| Crystal | Space group | System | Functional | Remark | Result |
|---|---|---|---|---|---|
| Ba3AlSn2O9 | P-3m1 | neutral Sn vacancy, 30-atom cell, from the pure elements | HSE06 | doubtful: it includes the strain energy of another functional's geometry | defect formation energy 13.01 eV |
| rock-salt neptunium monoselenide | - | (110)-oriented surface, 6.0 Å film | PBEsol | - | magnetic moment per atom 2.23 Bohr magnetons per atom |
| tetragonal potassium niobate | - | Se substituting for O (SeO) (next to 2 Nb), 1 in 24 | AK13 | - | calculated widest DOS gap near the Fermi level E<sub>F</sub> 1.163 eV; calculated HOMO-LUMO energy gap ΔE<sub>HL</sub> 1.163 eV |
| monoclinic S4 V1 Zr1 | Pc, #7 | - | SevenNet-l3i5 (machine-learned potential) | doubtful: it relaxed to a cell whose proportions differ from the given one's by over 8% | ΔH<sub>f</sub> -1.01 eV/atom |
| monoclinic Co2 Fe3 Ni7 | C2, #5 | (001)-oriented surface, 12.1 Å film | BEEF-vdW | - | work function 5.21 eV |
| TaNb2CN2 | P3m1 | B substituting for C (site 1 of 2), 1 in 8 | SevenNet-l3i5 (machine-learned potential) | - | ΔE<sub>sub</sub> 0.06 eV |
| TiAl3-type Pd<sub>3</sub>In | I4/mmm, #139 | Re substituting for Pd (RePd) (site 2 of 2), 1 in 24 | r²SCAN | - | density of states N(E) averaged over approximately E<sub>F</sub> ± 0.4 eV 0.541 states/eV per atom |
| orthorhombic As1 In1 N4 Zn2 | Pmn2<sub>1</sub>, #31 | - | HSE06 | - | calculated bandgap energy 2.25 eV |
| orthorhombic Ca1 Cu2 Mg5 | Immm, #71 | (010)-oriented surface, 8.2 Å film | r²SCAN | - | work function 3.31 eV |
| tetragonal As2 Cs1 Ru2 | I4/mmm, #139 | (101)-oriented surface, 3.9 Å film | MGGAC | doubtful | density of states N(E) averaged over approximately E<sub>F</sub> ± 0.2 eV 0.705 states/eV per atom |
| tetragonal Ga2 Mn5 Zn1 | I4/mmm, #139 | (100)-oriented surface, 5.6 Å film | HSE06 | - | magnetic moment per atom 2.33 Bohr magnetons per atom |
| orthorhombic P1 Sc3 | Pnma, #62 | (010)-oriented surface, 8.3 Å film | PBEsol | - | work function 3.27 eV |
| rhombohedral Au2 Ba1 In1 | R-3m, #166 | neutral In interstitial (In<sub>i</sub>), 32-atom cell | r²SCAN | - | greatest distance moved by any host atom 1.474 angstrom |
| corundum-type vanadium sesquioxide | R-3c, #167 | (11-20)-oriented surface, 7.2 Å film | HISS | - | magnetic moment per atom 0.80 Bohr magnetons per atom |
| hexagonal Hf4 In1 Mg1 N2 | P-6m2, #187 | (11-20)-oriented surface, 8.0 Å film | r²SCAN | - | work function 3.38 eV |
| trigonal Al10 Mo1 W1 | P312, #149 | - | PBEsol | - | density of states N(E) averaged over approximately E<sub>F</sub> ± 0.4 eV 0.194 states/eV per atom |